DFT results

Within r²SCAN, an O vacancy with added F near the interface of SiO2 on Si0.75Ge0.25(001) strained to Si (0.3 Å into the Si0.75Ge0.25 from interface 1) (remark: one site in one model; a metastable level in HSE06; the same calculation in HSE06 missed its lab check) is found to have an Et − Ev (+1/0), Si₀.₇₅Ge₀.₂₅ of 0.45 eV and an Et − Ev (0/-1), Si₀.₇₅Ge₀.₂₅ of 0.36 eV.